Simulation summary

formula	space group	method	mixing enthalpy with respect to Pmm2 GaAl₇As₈ and Pmm2 GaAl₇Sb₈ [meV/atom]
orthorhombic Al7 As6 Ga1 Sb2	Pmm2	HSE06 hybrid DFT	38.08